We ran r²SCAN on the (102) facet of intermetallic Rb3Ag in P21/m and found that its surface energy γ is 0.10 J/m².